DFT results

PBE0 predicts that tetragonal Li$_{2}$RbCsSe$_{2}$ (P4mm) has a volume of 28.0 Å³ per atom.